Simulation summary

RhAsPo [P213] / r2SCAN+rVV10 / heat of formation: -0.40 eV per atom
C40 HfSn2 / r2SCAN / heat of formation: -0.26 eV per atom
MgSc2Si2O8 [P21/c] / r2SCAN / heat of formation: -3.35 eV per atom
NdIrSi3 [I4mm] / r2SCAN / heat of formation: -0.86 eV per atom
Au2Sb3 [P63/mmc] / r2SCAN+D4 / heat of formation: 0.07 eV per atom
Ta5Si3B [P63/mcm] / r2SCAN / heat of formation: -0.68 eV per atom
BaMg3In9 [C2/m] / r2SCAN / heat of formation: -0.22 eV per atom
LiCu6Au12 [R-3] / r2SCAN / heat of formation: -0.09 eV per atom
Ca2SnSe4 [Cmmm] / HSEsol / heat of formation: -1.42 eV per atom
AgHg2AlTe4 [I-42m] / r2SCAN / heat of formation: -0.32 eV per atom
HfTi4N4 [Cm] / r2SCAN+rVV10 / heat of formation: -1.83 eV per atom
Ac2TlIn [Fm-3m] / r2SCAN / heat of formation: -0.52 eV per atom
Nb7Fe6 [R-3m] / r2SCAN / heat of formation: -0.02 eV per atom
InAlO3 [P63/mmc] / HSEsol / heat of formation: -2.45 eV per atom
Ba2PrGaS5 [Ima2] / r2SCAN / heat of formation: -2.02 eV per atom
CaCrO4 [I41/amd] / r2SCAN+rVV10 / heat of formation: -2.57 eV per atom [experimental value: formation enthalpy = -1379 kJ/mol (tetragonal)]
Y3CuO [Cmcm] / PBEsol / heat of formation: -1.31 eV per atom
Cu2InBSe4 [I-42m] / r2SCANh / heat of formation: -0.40 eV per atom
K2MgSnO4 [I-4] / r2SCAN / heat of formation: -2.03 eV per atom
NaSnN [P63mc] / HSE06+D3 / heat of formation: -0.19 eV per atom
TbOBr [R-3m] / rev-vdW-DF2 / heat of formation: -2.79 eV per atom
V2Mo2O11 [Cm] / r2SCAN / heat of formation: -2.20 eV per atom
Ca3Zr2O7 [I4/mmm] / r2SCAN / heat of formation: -3.36 eV per atom
Sc4GeTe3 [Pm-3m] / r2SCAN+rVV10 / heat of formation: -1.22 eV per atom
IrZn [Pm-3m] / r2SCAN / heat of formation: -0.17 eV per atom
barium pentafluoroaluminate [P212121] / r2SCAN / heat of formation: -4.07 eV per atom
Mg32C15Sb [Im-3m] / HSE06 / heat of formation: 0.26 eV per atom
hibonite (calcium hexaaluminate) / r2SCAN / heat of formation: -3.31 eV per atom [experimental value: formation enthalpy = -10813 kJ/mol (298 K)]
Cd11Zn4AuTe16 [I-42m] / r2SCAN+rVV10 / heat of formation: -0.46 eV per atom
PtAs [P63/mmc] / r2SCAN / heat of formation: -0.26 eV per atom
Mg2Al2Po5 [P-3m1] / r2SCAN+rVV10 / heat of formation: -0.45 eV per atom
Gd7Ni8AlO16 [P-1] / HSE06 / heat of formation: -2.39 eV per atom